When LiCuO2 (Cmcm) is calculated with r²SCAN+rVV10, the energy of formation is -1.22 eV per atom.
We ran r2SCAN meta-GGA on LiScSi (F-43m) and found that its volume is 20.6 Å³ per atom.
When Na₂Zn₃O₄ (C2/m) is calculated with HSE06 hybrid DFT, the computed band gap is 2.59 eV.
When Lu3InO6 (R-3) is calculated with r2SCAN meta-GGA, the volume is 13.7 Å³ per atom.
We ran rev-vdW-DF2 on CsGaI₄ (P4₂/nmc) and found that its energy of formation is -0.86 eV per atom.
When ZrCuSiP (P4/nmm) is calculated with DFT (PBE), the volume is 15.3 Å³ per atom.
When Lu₂Ag (I4/mmm) is calculated with r2SCAN meta-GGA, the largest atomic moment is 0.19 μB, the magnetisation is 0.00 T, the size of the spin polarisation at Fermi level is 0.0 % and the lead of parallel spins over the best other order is -5 meV per magnetic atom.
When Ba3Mn2O8 (R-3m) is calculated with r²SCAN+U, the largest atomic moment is 1.53 μB, the magnetisation is 0.00 T and the lead of parallel spins over the best other order is -2 meV per magnetic atom.